Al2 As1 Bi1 in P3m1, trigonal by DFT-HSE06 => calculated bandgap energy 0.21 eV
Ge1 Mg2 S8 Si1 Zn2 in C2/m, monoclinic by HSE06+D3(BJ) => calculated bandgap energy 0.87 eV
Ge1 Si2 Sn1 in P-4m2, tetragonal by GLLB-SC => calculated bandgap energy 0.49 eV
Nb1 S2 Se2 W1 in Pm, monoclinic, 2D form, 2-layer slab by DFT-PBEsol => calculated bandgap energy 0.00 eV
Ga4 In4 S1 Se3 Te4, 2D form by HSE06@PBE => calculated bandgap energy 2.17 eV
titanium tantalum carbide (TiTaC2) in R-3m, rhombohedral by DFT (LDA) => calculated bandgap energy 0.00 eV
(100) O4 Si1 Sn1 surface in I-4, tetragonal, 10.5 Å thick by HSE06@PBE => calculated bandgap energy 4.33 eV
α-cristobalite SiO2 in P41212 by DFT-PBE => calculated bandgap energy 5.75 eV; vs measured: SiO2 (amorphous, fused silica): band gap 9.0 eV (298 K)
nickel palladium germanide (NiPdGe) in P-62m, hexagonal by DFT-PBEsol => calculated bandgap energy 0.00 eV
scandium zinc gallium oxide (ScZnGaO4) in R3m, rhombohedral by DFT-HSE06 => calculated bandgap energy 3.44 eV
CdZnTe2 in R3m, (11-20) surface, 4.5 Å film by HSE06@PBE => calculated bandgap energy 2.82 eV
Hf1 O1 S5 Sr2 Zr1 in Cm, monoclinic by DFT-PBE => calculated bandgap energy 0.62 eV
rock-salt AlN by HSE06+D3(BJ) => calculated bandgap energy 6.02 eV; vs measured: AlN (hexagonal, P63mc): band gap 6.28 eV (0 K)
titanium oxide (TiO2) in P42/nmc, tetragonal by SCAN => calculated bandgap energy 2.83 eV; vs measured: TiO2 (tetragonal): band gap 3.1 eV
Co-Ni-Cu compound CoNiCu in I4mm, tetragonal, (110) surface plane, 8.8 Å thick by DFT-PBE => calculated bandgap energy 0.00 eV
Cd-In compound CdIn2 in C2/m, monoclinic, (001) surface plane, 15.2 Å thick by DFT-PBE => calculated bandgap energy 0.00 eV
Hf3Ti2MoN6 in P-62m by DFT-PBEsol => calculated bandgap energy 0.00 eV
rock-salt VC in Fm-3m, (001) surface, 14.4 Å film by DFT-r2SCAN => calculated bandgap energy 0.00 eV; vs measured: bulk VC (NaCl type, Fm-3m): band gap 0 eV (a metal, no gap)
cesium rubidium hafnium fluoride (CsRbHfF6) in P3m1, trigonal by DFT-HSE06 => calculated bandgap energy 9.24 eV
rutile-type MgH2 by HSE06@PBE => calculated bandgap energy 4.80 eV
ScSbSeTe2, sheet by RPBE => calculated bandgap energy 0.89 eV
(010) Ba1 O2 S2 Sr1 Zn2 surface in Amm2, orthorhombic, 7.7 Å thick by DFT-PBE => calculated bandgap energy 2.35 eV
mercury zinc sulfide (Hg4ZnS5) in R3m, rhombohedral by DFT-PBEsol => calculated bandgap energy 0.00 eV
(100) Cd2 Se1 Te1 surface in Pmn21, orthorhombic, 8.9 Å thick by PBE0@PBE => calculated bandgap energy 2.94 eV